Simulation summary

formula & space group & system & method & remark & result \\
\hline
MoV$_{3}$ & Cmcm, No. 63 & - & GGA-PBEsol & - & average DOS within approximately ±0.2 eV of the Fermi level 1.307 states/eV per atom; Voigt–Reuss–Hill shear modulus 46.71 GPa; VRH Young's modulus 130.8 GPa; polycrystalline Poisson's ratio ν (Hill average) 0.400; polycrystalline longitudinal sound velocity 6.046 km/s; transverse elastic wave velocity in the polycrystal 2.470 km/s \\
ordered Al$_{0.75}$In$_{0.25}$Se & Pm$\bar{3}$m, No. 221 & +1.6% strain along the [110] axis, no transverse cell relaxation & r²SCAN & - & average DOS within approximately ±0.2 eV of the Fermi level 0.470 states/eV per atom; strain energy per atom 1.675 meV per atom; applied uniaxial stress (σ > 0 for tension) 1.460 GPa \\
ordered TaGe$_{0.25}$Sn$_{0.75}$ & Cm, No. 8 & - & HSE & - & average DOS within approximately ±0.2 eV of the Fermi level 0.536 states/eV per atom \\
TiNbTa$_{2}$N$_{4}$ & Pmm2, No. 25 & same cell size and shape as Ta$_{2}$NbVN$_{4}$ & GGA-PBEsol & - & average DOS within approximately ±0.2 eV of the Fermi level 0.429 states/eV per atom \\
AlZrC$_{2}$ & P4/mmm, No. 123 & - & revTPSS & - & average DOS within approximately ±0.2 eV of the Fermi level 0.613 states/eV per atom; avg. Fermi velocity v$_{F}$ 4.363 10⁵ m/s \\
AlBAsSb & R3m, No. 160 & - & HSEsol & doubtful: the cell's symmetry or starting geometry may have kept it from a lower structure & average DOS within approximately ±0.2 eV of the Fermi level 0.087 states/eV per atom \\
V$_{2}$Se$_{3}$ & R$\bar{3}$c, No. 167 & - & rSCAN & not the ground state; doubtful & average DOS within approximately ±0.2 eV of the Fermi level 0.837 states/eV per atom \\
PtZr$_{6}$Sb$_{2}$ & P$\bar{6}$2m, No. 189 & (11$\bar{2}$0)-plane biaxial strain: +3.6%, cell clamped out of plane & GGA-PBEsol & - & average DOS within approximately ±0.2 eV of the Fermi level 0.766 states/eV per atom; strain energy per atom 45.19 meV per atom; direction-averaged in-plane stress σ$_{ip}$ (positive for tension) 8.696 GPa \\
InPd$_{2}$Ta & P4/mmm, No. 123 & - & LDA (VWN) & - & average DOS within approximately ±0.2 eV of the Fermi level 0.657 states/eV per atom; avg. Fermi velocity v$_{F}$ 4.940 10⁵ m/s \\
B19 CdAu & Pmma & on the lattice of ZrAu & vdW-DF3-opt1 & - & average DOS within approximately ±0.2 eV of the Fermi level 0.306 states/eV per atom; avg. Fermi velocity v$_{F}$ 11.88 10⁵ m/s \\
Ga$_{2}$SbN$_{2}$As & P3m1, No. 156 & - & GGA-PBEsol & - & average DOS within approximately ±0.2 eV of the Fermi level 0.151 states/eV per atom; Voigt–Reuss–Hill shear modulus 34.93 GPa; VRH Young's modulus 92.75 GPa; c$_{11}$ 146.0 GPa; c$_{12}$ 101.3 GPa; c$_{13}$ 41.56 GPa \\
CsCl-type iron monosilicide & - & (111) biaxial strain, ε = +2% & LAK & - & average DOS within approximately ±0.2 eV of the Fermi level 0.183 states/eV per atom; strain energy per atom 9.736 meV per atom; direction-averaged in-plane stress σ$_{ip}$ (positive for tension) 7.623 GPa \\
Rh$_{3}$Pd & P$\bar{6}$m2, No. 187 & - & r²SCAN & - & average DOS within approximately ±0.2 eV of the Fermi level 1.748 states/eV per atom; avg. Fermi velocity v$_{F}$ 3.148 10⁵ m/s; free-carrier plasma energy averaged over all directions 6.793 eV; ω$_{p}$ (basal plane) 6.753 eV; bare c-axis plasma frequency ω$_{p}$,c 6.871 eV; directionally averaged resistivity–mean free path product 4.627 10⁻¹⁶ Ω m² \\
ordered Sn$_{0.6}$Ge$_{0.1}$Si$_{0.3}$ & R3m, No. 160 & - & HSE12 & doubtful: the k-mesh, or the interpolation on it, may be too coarse & average DOS within approximately ±0.2 eV of the Fermi level 0.037 states/eV per atom \\
SnIn$_{2}$Hf & I$\bar{4}$m2, No. 119 & - & GGA-PBEsol & - & average DOS within approximately ±0.2 eV of the Fermi level 0.374 states/eV per atom; avg. Fermi velocity v$_{F}$ 5.799 10⁵ m/s; Voigt–Reuss–Hill shear modulus 34.55 GPa; VRH Young's modulus 91.26 GPa; c$_{11}$ 118.0 GPa; c$_{12}$ 79.45 GPa \\
InNbTi & I4mm, No. 107 & same cell size and shape as HfNbIn & HSE & - & average DOS within approximately ±0.2 eV of the Fermi level 0.900 states/eV per atom; avg. Fermi velocity v$_{F}$ 3.048 10⁵ m/s \\